Calculated properties

Calculations on K2PaUS6 (space group P4/mmm) with r2SCAN+rVV10 yield a calculated band gap of 1.08 eV. Calculations on monoclinic CuP3O9 (space group Cc) with r2SCAN yield a linear pressure coefficient of Eg of 32.2 meV/GPa, a calculated volumetric deformation potential of the energy gap of -2.17 eV, a slope of ln(magnetic moment) vs. ln(volume) of 0.02 and a bulk modulus under hydrostatic loading of 67.6 GPa. Calculations on orthorhombic intermetallic LaCuGa4 (space group Cmcm) with r2SCAN yield a bare Drude plasma energy of 4.59 eV, a minimum unscreened plasma energy over polarizations of 4.13 eV, a lowest plasmon frequency of 13.77 eV, a −ε1/ε2 at 633 nm of 0.48, an opaque-surface solar absorptance α_sol of 29 % and a T_vis of a 10 nm film of 18 %. With r2SCAN, we obtain for tetragonal intermetallic NbFeRuZn (space group I-4m2) a worst-axis ρ0λ of 20.2 ×10⁻¹⁶ Ω m².